compound, space group, functional, E_form [eV atom⁻¹]
Sr2Cu4AuGe3, P-4m2, r2SCAN, -0.36
CsKEu2Bi2 intermetallic, "P4mm, tetragonal", r2SCAN+rVV10, -0.82
Y4NBr3Cl2, "C2/m, monoclinic", r2SCAN+rVV10, -2.00
Rb3CuCd2Cl9, P-3m1, r2SCAN+rVV10, -1.66
ZrTa5Mo6 intermetallic, "Immm, orthorhombic", r2SCAN, -0.14
SrNi(CN)4·5H2O, "C2/m, monoclinic", r2SCAN+rVV10, -0.73
Y3CBi, "Pm-3m, cubic", r2SCAN, -0.68
PbUTaS6, P-31c, r2SCAN+rVV10, -1.13
CuNb2O6 (copper niobate), "C2, monoclinic", r2SCAN, -2.39
half-Heusler HfIrAs, "F-43m, cubic", r2SCAN, -1.00
Ti2RhIr5 intermetallic, "Pbam, orthorhombic", r2SCAN, -0.77
La2Ni3Ga5 intermetallic, "Ibam, orthorhombic", r2SCAN, -0.62
Fr2O, R-3m, r2SCAN+rVV10, -1.15
In3Cr2Cl7, C2/m, r2SCAN+U+rVV10, -1.13
Pd2Ge, I4/mmm, r2SCAN, -0.44
Rb2ZrSiO5, "Pnma, orthorhombic", r2SCAN, -2.94
Hf3NiIr2Ga2Al, "Amm2, orthorhombic", r2SCAN, -0.88
VIr2Pd, Amm2, r2SCAN, -0.38
Ni2Rh intermetallic, "Immm, orthorhombic", r2SCAN, 0.00
Sr3HgBr8 (strontium mercury bromide), "R-3m, rhombohedral", r2SCAN+rVV10, -1.88
RaCrN2 (radium chromium nitride), "Cmce, orthorhombic", r2SCAN, -0.88
Ta6CrMn5 intermetallic, "Cmmm, orthorhombic", r2SCAN, -0.09
Rb3MgCd2Cl9 (rubidium magnesium cadmium chloride), "P-3m1, trigonal", r2SCAN+rVV10, -1.97
YFeNiSi2, I-4m2, r2SCAN, -0.72